compound	symmetry	system	theory	remark	result
alpha-quartz SiO2	P3221	Al on Si's site next to N on O's site, charge 0, spin 1, about C1 symmetry, nucleus: O with 2 Si at 1.59 to 1.63 Å, 2.72 Å from the atom with the most spin	r2SCAN on HSE06 geometries	-	electric quadrupole interaction constant eQV_zz/h of O-17 -4.82 MHz; Voronoi spin population of the atom 0.016 electrons
gaseous SnH3(SiMe3)⁻	-	doublet, anion of: trihydrido(trimethylsilyl)tin	ωB97X-D3(BJ)	the ion is at best metastable	net atomic charge of tin in the Hirshfeld scheme -0.11 e; least positive Hirshfeld partial charge on a single terminal hydrogen at the tin center -0.20 e; maximum Hirshfeld charge q of an individual terminal H on the central Sn atom -0.16 e; Hirshfeld charge on the trimethylsilyl ligand -0.36 e; Sn Hirshfeld spin population 0.41; minimum Hirshfeld spin population ρs among H atoms bonded only to the central Sn 0.00
added Al atom in a-Zn2SiO4	-	charge +3, Fermi level at mid-gap, mean over cells' lowest sites	DD-PBE0 on r2SCAN geometries	not checked against measurements; a learned potential made the glass	E_sol vs. isolated Al atom -9.96 eV
m-HfO2	-	Fe substituting for Hf, net spin 6 μB at charge +2 and 5 μB at charge +1	r2SCAN + one-dimensional multiphonon theory with HSE06 coupling	the same atoms are lower as another defect; the spin is unsure; one charge would lose its carrier to a band; the host also self-traps holes; from an extrapolated curve; such values missed their lab check badly, and real capture can be far faster	hole-capture cross section of the +1 charge state at 300 K, direct multiphonon process 3.9e-23 cm²
gaseous GeOI2	-	name: diiodooxogermanium	ωB97M-V//ωB97X-D3(BJ)	-	energy of the relaxed cation relative to the cation at the neutral geometry -0.42 eV; energy of the optimised anion relative to the vertically formed anion -1.20 eV
GaSb	F-43m	Se on Sb's site at the intrinsic stacking fault on (111), charge +1	HSE06 on r2SCAN geometries	not checked against measurements	dopant segregation energy at the site closest to the fault plane, taken from the side of the polar fault with the lower dopant energy, negative values meaning segregation is favored -0.006 eV
amorphous oxide of In and Ga in the atomic ratio 3:1	-	O vacancy (charge +1; the missing O was bonded to 3 In and 1 Ga; nearest metals Ga at 1.8 Å, In at 2.3 Å, In at 2.4 Å, In at 3.2 Å and In at 3.7 Å)	DFT-HSE06	not checked against measurements; a learned potential made the glass; it may ionize in a larger cell	energy with respect to the mean of the two adjacent charge states (positive means this state is never stable) 0.82 eV
NH on clean Ge(100)-p(2×2) with buckled dimers	-	coverage 0.78 per nm², reacted: its N on 2 Ge, inserted into a surface bond, and in the surface 1 Ge-Ge bond opened	ωB97M-V//r2SCAN+rVV10	the same calculation in r2SCAN+rVV10 missed its lab check; other products may be lower	reactive chemisorption energy, gas-phase reference (negative = exothermic) -4.00 eV
NH3 adlayer on the Si-terminated RhSi(011) surface (MnP-type structure, axes b < a < c)	-	1.58 nm² cell	harmonic free energies on RPBE//rev-vdW-DF2	not checked against measurements; rough, and ignores reactions	equilibrium coverage at 200 °C and 10 Pa NH3 0.0 per nm²; equilibrium coverage at 300 °C and 10 Pa NH3 0.0 per nm²; equilibrium coverage at 400 °C and 10 Pa NH3 0.0 per nm²
the aqueous equilibrium [Au(H2O)4]³⁺ + C3H4N2 ⇌ [Au(C3H4N2)(H2O)3]³⁺ + H2O	-	ligand, in any protonation state: pyrazole	DLPNO-CCSD(T)/CBS//B3LYP-D4 plus ωB97M-V/SMD solvation with no outer waters	the same calculation in ωB97M-V/SMD missed its lab check; the method's mean absolute error on like measurements is 9.5 log units	decadic logarithm of the complexation constant at 25 °C 16.9
α-TeO2	P41212	N at an interstitial site	DFT-r2SCAN	this charge state isn't settled	net atomic charge of N from Bader analysis, defect charge state +3 0.53 e; net atomic charge of N from Bader analysis, defect charge state 0 -0.43 e; net atomic charge of N from Bader analysis, defect charge state -3 -1.48 e
PH2 adsorbed on Ni/Si-terminated NiSi(010) (axes b < a < c)	-	-	rev-vdW-DF2	-	Bader charge on the adsorbate (net) -0.35 e; Δφ on adsorption at 1.16 nm² per adsorbate -0.31 eV; maximum harmonic vibrational wavenumber of the adsorbate 2294 cm^-1
deprotonation of [CrF(H2O)5]²⁺ in water to give [CrF(OH)(H2O)4]⁺ and H⁺	-	-	LC-ωPBE-D3(BJ)/SMD//B3LYP-D4 with no outer waters and a literature proton hydration energy	the same calculation in ωB97M-V/SMD missed its lab check; the method's mean absolute error on like measurements is 4.1 log units	pKa (25 °C) 2.1
the 180° domain wall on (11-20) in wurtzite Al0.750Mg0.125Ti0.125N	-	the armchair inversion boundary, one random arrangement of 240 sites	r2SCAN+rVV10	-	mean Al bond length in the bulk-like region of a domain 1.898 angstrom; mean Mg bond length in the bulk-like region of a domain 2.045 angstrom; mean Ti bond length in the bulk-like region of a domain 1.921 angstrom; average bond length of Al at the domain wall 1.894 angstrom; average bond length of Mg at the domain wall 2.035 angstrom; average bond length of Ti at the domain wall 1.917 angstrom
gas-phase electron-impact dissociative ionization e + NiCl2(C2H4) → NiCl(C2H4)⁺ + Cl + 2e	-	-	CCSD(T)//ωB97X-D3(BJ)	not checked against measurements	thermodynamic threshold (T = 0 K) 11.37 eV
anatase TiO2 supercell of 8 formula units with 2 Al and 1 Mo substituting for Ti	-	lowest arrangement found, stress-free, space group Cm	r2SCAN+rVV10	not checked against measurements	average Ti–ligand bond length 1.937 angstrom; length of the shortest bond to any titanium atom 1.835 angstrom; Ti effective coordination number 5.8; maximum titanium offset with respect to its site in the ideal structure 0.13 angstrom; average Al–ligand bond length 1.902 angstrom; length of the shortest bond to any aluminum atom 1.855 angstrom
aqueous oxidation of the Si-Si bond of Si(SiH3)(PH2)(OH)-SiH3 (a cluster model of silicon with phosphorus) by peracetic acid	-	3 further explicit waters, etchant at 1 mol/L, multistep oxidation	PBE0-D3(BJ)/SMD//B3LYP-D4	this method missed its lab check	G(reactant complex) − G(separated reactants) at 25 °C 15.5 kJ mol⁻¹; ΔG at 25 °C from the separated reactants to the first transition state (Si–O bond formation with hydrogen transfer) 75.1 kJ mol⁻¹; Gibbs free energy of the intermediate (adduct) relative to the separated reactants at 25 °C 69.3 kJ mol⁻¹; Gibbs free energy change from the free reactants to the second transition state (Si–O bond forms as the Si–Si and O–O bonds break) at 25 °C 78.0 kJ mol⁻¹; Gibbs free energy of the product complex relative to the separated reactants at 25 °C -483.1 kJ mol⁻¹
clean Ir(111)	-	reaction aniline → C6H6N* + H* (by C-H scission), 1.02 nm² cell	RPBE//r2SCAN+rVV10	not checked against measurements	ΔEr for forming the adsorbed products from the non-interacting reactants, with the surface annealed 0.52 eV
gaseous W(PF3)⁻	-	doublet, anion of: (trifluorophosphine)tungsten	ωB97M-V//ωB97X-D3(BJ)	a ground state's spin is unsure	relative electronic energy of the quartet state (doublet = 0) 0.03 eV
clean Cu(111)	-	1,3-dimethylimidazol-2-ylidene adsorbed, 0.88 nm² cell	r2SCAN+rVV10	-	minimum interatomic distance between C of the adsorbed molecule and Cu of the substrate surface 1.98 angstrom; net charge of the adsorbed molecule by Bader charge analysis 0.11 e
interstitial H in a stack of monoclinic HfO2(010) between TiN(001) electrodes with 3.7 more O per nm²	-	2.2 Å from the electrode's outer plane at interface 1, 9.4×10¹³ per cm²	DFT-HSE06	one site in one model; only its sign was checked against measurements	ΔSBH for electrons (positive = increase in effective work function) 0.04 eV
interfacial W in the Mo(110)/N-TaN(0001) coincidence interface (N-terminated TaN, WC structure type)	-	one solute atom per 1.05 nm², matched at 15:14 surface cells, rotated by 0.4°, TaN strained by 1.4% and -0.7%	DFT-PBEsol	the same calculation in r2SCAN missed its lab check; an idealized interface, with no sites tried inside the TaN; the fracture surfaces are metastable	Rice-Wang strengthening energy per solute atom (positive = strengthening, negative = embrittling), solute remaining on the TaN surface -0.63 eV
bulk ZrF4 crystal	C2/c	etch reaction ZrF4(s) + 2 THF(g) → ZrF4(THF)2(g)	r2SCAN+rVV10	-	net reaction energy per atom removed 0.62 eV
H at an interstitial site in amorphous In-Ga-Zn oxide (In:Ga:Zn = 2:1:3 at. ratio)	-	162-atom sample no. 6	HISS	a learned potential made the glass; not checked against measurements	(+1/-1) transition level below the conduction band minimum (most stable site for each charge state, hydride only for charge -1) -0.85 eV; EC − ε(+1/-1) with each charge state at its lowest-energy site -0.72 eV